Calculated properties

| crystal | space group | system | expt. | theory | remark | result |
|---|---|---|---|---|---|---|
| Pt3SeS5 | - | two-dimensional crystal, isotropic in-plane strain of +1.5% | - | DFT-PBE | - | strain energy 5.287 meV atom⁻¹; average in-plane stress (tensile positive) 1.540 N/m |
| Zn3S2Te | I-4m2, tetragonal | biaxially strained by -1.5% in the (001) plane | - | DFT-PBE | - | relative change in the (001) interplanar spacing 1.704 % |
| GaInNAs | R3m, rhombohedral | - | - | rVV10 | - | a-axis length 3.166 Å; cell parameter along the c axis 26.66 Å; density ρ 5.888 g/cm^3; avg. NN distance rNN 2.183 Å; shortest Ga–neighbor distance in the first coordination shell 1.947 Å; longest Ga–X distance (X = first-shell neighbor) 1.947 Å |
| PbHfO3 | P4mm | - | - | HSEsol | doubtful: it includes the strain energy of another functional's geometry | energy relative to the Pm-3m phase -34.23 meV atom⁻¹ |
| ordered In0.75Al0.25N | Pm, monoclinic | biaxially strained by -1.5% in the (100) plane | - | DFT-PBEsol | - | mean atomic volume 13.8 A^3/atom |
| HfTi2VO8 | Pm, monoclinic | - | - | r2SCAN+D3(BJ)-ATM | doubtful: it includes the strain energy of another functional's geometry | formation energy from the elements -3.24 eV/atom |
| PbGe5C2 | P3m1 | at 1 GPa | - | GFN1-xTB (tight binding) | - | mean atomic volume 18.8 A^3/atom |
| VNbO4 | Pmma, orthorhombic | spin-restricted | - | DFT-PBEsol | - | energy relative to the ferromagnetically initialized configuration 65.51 meV per V atom |
| Ge2Ga2Te5 | P-3m1, trigonal | biaxially strained by +1.2% in the (0001) plane | - | rev-vdW-DF2 | doubtful | DOS within ~0.2 eV of EF 0.381 states/eV per atom; strain energy 1.733 meV atom⁻¹ |
| Sb2SeTe2 | - | sheet, -0.5% biaxial strain in its plane | - | DFT-PBEsol | - | strain energy 0.578 meV atom⁻¹; average in-plane stress (tensile positive) -0.431 N/m |
| LaLuO3 | P3m1, trigonal | - | - | DFT-PBE | doubtful | electron band mass 1.20 mₑ |
| SrV2Ru2O9 | Cmc21, orthorhombic | - | - | DFT-r2SCAN | - | highest spin moment of any atom 0.690 μ_B |
| Ca2SiO4 | P-3m1, trigonal | - | Ca2SiO4 (β (larnite), P21/c): formation enthalpy = -2255 kJ/mol (298.15 K) | DFT-PBEsol | - | formation energy from the elements -3.04 eV/atom |
| TaNbO5 | Cm, monoclinic | - | - | DFT-PBE | - | calculated Eg^dir 3.001 eV |
| Zn5S3Se2 | R3m | at 3 GPa | - | PBEsol+D3(BJ) | - | calculated band gap 1.97 eV |
| Hf3VCN3 | Amm2 | +1.5% shear strain between [010] and [001] | - | LAK | - | net magnetization 0.25 μB/atom |